Calculated properties

amorphous Ga0.25Te0.67Se0.08 | r2SCAN with HSE06's shift (remark: a learned potential made the glass) | refractive index at 1550 nm 3.984
amorphous Al0.51Si0.49O1.745 | DFT (r2SCAN) (remark: a learned potential made the glass) | ε(0) 6.16
amorphous aluminum yttrium strontium oxynitride (Y/(Al+Y+Sr) = 0.32, Sr/(Al+Y+Sr) = 0.14, N/(N+O) = 0.12) | r2SCAN with HSE06's shift (remark: a learned potential made the glass) | calculated Tauc gap 4.62 eV | refractive index at 633 nm 1.855
amorphous Ga0.08Ge0.24As0.1Se0.58 | hybrid DFT (HSE06) (remark: a learned potential made the glass) | calculated band gap excluding tail states 2.16 eV
amorphous Si70Sr15Ti15 oxide | DFT (r2SCAN) (remark: a learned potential made the glass) | ε(0) 6.96
amorphous Sn0.65In0.24Zn0.11O1.77 | DFT (r2SCAN) (remark: a learned potential made the glass) | ε(0) 14.6
Hf21.5La10.4Ta2.8O65.4 glass | DFT (r2SCAN) (remark: a learned potential made the glass) | ε(0) 19.8
amorphous As0.11Sb0.32Te0.57 | r2SCAN with HSE06's shift (remark: a learned potential made the glass) | refractive index at 1550 nm 5.126